Computed values

RPBE run on interstitial N at the Σ11 (113)[1-10] symmetric tilt grain boundary in L12 Al3Sc, one solute atom per 1.11 nm² (remark: not checked against measurements) finished: E_seg at the most stable site, relative to a bulk Al3Sc interstitial site (negative = bound) = -0.57 eV
DFT-PBEsol run on interstitial oxygen at the commensurate Ru(0001)/Al3Sc(111) interface, one solute atom per 0.87 nm², matched at 3:13 surface cells, rotated by 16.1°, Ru strained by 2.7% and 2.7% (remark: not checked against measurements; an idealized interface, with no sites tried inside the Ru) finished: E_seg at the most stable site, relative to a bulk Al3Sc interstitial site (negative = bound) = -0.53 eV
DFT-r2SCAN run on interstitial F at the coincidence interface of Al3Sc(111) with N-terminated TiN(111), most stable interstitial site, one solute atom per 0.87 nm², matched at 1:4 surface cells, rotated by 0°, TiN strained by -3.4% and -3.4% (remark: not checked against measurements; an idealized interface, with no sites tried inside the TiN) finished: segregation energy, E_seg, with the solute at an interstitial site in bulk Al3Sc as reference (negative for attraction) = -1.17 eV
DFT-PBEsol run on interstitial F at the coincidence interface of Al3Sc(111) with O-terminated α-quartz SiO2(0001), one solute atom per 0.87 nm², matched at 3:4 surface cells, rotated by 30°, SiO2 strained by 1.7% and 1.7% (remark: not checked against measurements; an idealized interface, with no sites tried inside the SiO2; the partner has distorted; a lower structure may exist) finished: E_seg at the most stable site, relative to a bulk Al3Sc interstitial site (negative = bound) = -3.29 eV
DFT-PBEsol run on interstitial C at the metastable form of the coincidence interface of Al3Sc(111) with N-terminated wurtzite AlN(000-1), one solute atom per 1.16 nm², matched at 4:13 surface cells, rotated by 13.9°, AlN strained by 3.2% and 3.2% (remark: not checked against measurements; an idealized interface, with no sites tried inside the AlN; the clean interface may be only metastable) finished: E_seg at the most stable site, relative to a bulk Al3Sc interstitial site (negative = bound) = -1.51 eV
DFT-r2SCAN run on interstitial carbon at the coincidence boundary between Al3Sc(111) and the N-terminated (0001) surface of WC-type TaN, most stable interstitial site, one solute atom per 0.87 nm², matched at 1:4 surface cells, rotated by 0°, TaN strained by -1.6% and -1.6% (remark: not checked against measurements; an idealized interface, with no sites tried inside the TaN) finished: segregation energy, E_seg, with the solute at an interstitial site in bulk Al3Sc as reference (negative for attraction) = 0.23 eV